Calculated properties

According to DFT (PBEsol), Mg2Pb3 (R-3m) (remark: without LO-TO splitting) has an ω_max(Γ) of 201 cm⁻¹. At the DFT (r2SCAN) level, GaAl4P2N3 (C2) shows an average distance d_avg from P to the 4 nearest atoms of 2.308 Å and an average distance d_avg from N to the 4 nearest atoms of 1.955 Å. According to DFT (r2SCAN), zinc gallium selenide (P-42m) has a formation enthalpy of -0.76 eV/atom. At the PET-OMAD-S (machine-learned potential) level, K2MgSnSe4 (I-4) shows a formation enthalpy of -0.94 eV/atom. According to rSCAN, ScNiRhSi2 (I-4m2) has an average volume per atom of 14.5 Å3/atom. At the TASK level, BeMn3Se4 (Cm) shows a magnetic moment per atom of 0.00 μB per atom. According to DFT (r2SCAN), BaCuNiGa (R3m) has a ρ0λ within the basal plane of 10.26 10⁻¹⁶ Ω m² and a product of resistivity and electron mean free path along the c direction of 26.99 10⁻¹⁶ Ω m². At the WC level, BaSr (P-3m1) shows a calculated bandgap energy of 0.00 eV.